Computed values

| formula | space group | functional | result |
|---|---|---|---|
| Pd2Pt3Ga | C2/m | DFT-r2SCAN | gallium electric field gradient (Vzz) -7.08 ×10²¹ V/m²; η of the EFG at Ga 0.02; magnitude of CQ(Ga) 29.3 MHz; maximum gallium nuclear quadrupole resonance (NQR) frequency 14.6 MHz |
| TlSrNbS4 | P21/m | r2SCAN+rVV10 | thallium electric field gradient (Vzz) -2.84 ×10²¹ V/m²; η of the EFG at Tl 0.18; strontium electric field gradient (Vzz) 3.86 ×10²¹ V/m²; η of the EFG at Sr 0.47; magnitude of CQ(Sr) 28.5 MHz; maximum strontium nuclear quadrupole resonance (NQR) frequency 4.66 MHz |
| K2HgZn2Se4 | C2/m | r2SCAN+rVV10 | potassium electric field gradient (Vzz) 0.53 ×10²¹ V/m²; η of the EFG at K 0.64; magnitude of CQ(K) 0.767 MHz; maximum potassium nuclear quadrupole resonance (NQR) frequency 0.409 MHz; zinc electric field gradient (Vzz) -2.86 ×10²¹ V/m²; η of the EFG at Zn 0.87 |
| CaMg2Rh2 | P4/mbm | DFT-r2SCAN | calcium electric field gradient (Vzz) 5.90 ×10²¹ V/m²; η of the EFG at Ca 0.00; magnitude of CQ(Ca) 5.82 MHz; maximum calcium nuclear quadrupole resonance (NQR) frequency 1.25 MHz; magnesium electric field gradient (Vzz) -0.65 ×10²¹ V/m²; η of the EFG at Mg 0.86 |